formula  space group  system  functional  remark  result
NbNa3Se4  P-421c  -  r2SCAN+rVV10  -  volumetric mass density 3.92 g cm⁻³; energy above the convex hull of competing phases 17 meV per atom; cohesive energy (E_coh) 3.76 eV/atom
Ru2Ni8PrLa  Pmma  -  DFT (r2SCAN)  -  incompressibility 141 GPa
Pd2S3  Pmmn  -  hybrid DFT (HSE06)  -  calculated band-gap energy 1.07 eV
Ni6Au11Ge7  P21  -  DFT (r2SCAN)  -  magnetic moment per atom 0.00 μB per atom
CuGdO3  R-3c  -  r2SCAN+U+rVV10  -  maximum local magnetic moment 6.86 Bohr magnetons; Js 0.00 T; magnetic energy difference ΔE = E_other − EFM (lowest-energy other order) -114 meV per magnetic atom
TaSrF7  P21/m  -  DD-RSH-CAM with spin-orbit coupling  -  calculated Eg^dir − Eg (DD-RSH-CAM) 0.07 eV
LaReBeB3  Pbam  (010) surface  DFT (r2SCAN)  -  E_surf 1.97 J/m2
SnBa8O6  I4/mmm  -  DFT (r2SCAN)  -  volumetric mass density 5.63 g cm⁻³; energy above the convex hull of competing phases 49 meV per atom; cohesive energy (E_coh) 4.77 eV/atom
La3AsSe3  R3c  -  r2SCAN+rVV10  -  average volume per atom 26.7 Å³/atom
AlIn2As3  Cc  -  r2SCAN+rVV10  -  incompressibility 66 GPa
Ga2Ta2ZrC2  P63/mmc  (0001)-oriented surface, slab: large  BEEF-vdW, on RPBE's structures  -  E_ads of CO (BEEF-vdW) -0.61 eV
PdOsRe3Ti5  P4mm  -  DFT (r2SCAN)  -  elastic shear modulus 86 GPa; Young's modulus E 228 GPa
Ag4NiO  R3m  -  DFT (r2SCAN)  -  magnetic moment per atom 0.00 μB per atom
La2ZrTe4Se  Pnma  -  r2SCAN+rVV10  -  volumetric mass density 6.80 g cm⁻³; energy above the convex hull of competing phases -6 meV per atom; cohesive energy (E_coh) 5.09 eV/atom
BaHgSe2  Pnma  -  DFT (r2SCAN)  -  incompressibility 27 GPa
Sm5Sr16K3SbAsS22  Cm  -  hybrid DFT (HSE06)  4f levels left out  calculated band gap with SOC 1.86 eV
VTiGe  P4/nmm  -  DFT (r2SCAN)  -  volumetric mass density 6.33 g cm⁻³; energy above the convex hull of competing phases -26 meV per atom; cohesive energy (E_coh) 5.03 eV/atom; density of states at the Fermi energy 0.55 per eV per atom
Ca3Pb2As2Se2  P-3m1  -  r2SCAN+rVV10  -  E_form -1.40 eV/atom
IrLa5As4  I4/m  neutral Vac(La), La-rich  r2SCAN+rVV10  -  E_form 6.44 eV
SnZnRu2  P4/mmm  -  r2SCAN+rVV10  -  average volume per atom 14.7 Å³/atom
Rb2Ge2O3  I213  -  DFT (r2SCAN)  -  E_form -1.57 eV/atom
Ni3Sb  I4/mmm  -  DFT (r2SCAN)  -  elastic shear modulus 80 GPa; Young's modulus E 209 GPa
MgIn4SnTe4I3Br  P3m1  -  DFT (r2SCAN)  -  magnetic moment per atom 0.00 μB per atom
B37N35  P1  -  hybrid DFT (HSE06)  -  calculated band-gap energy 2.48 eV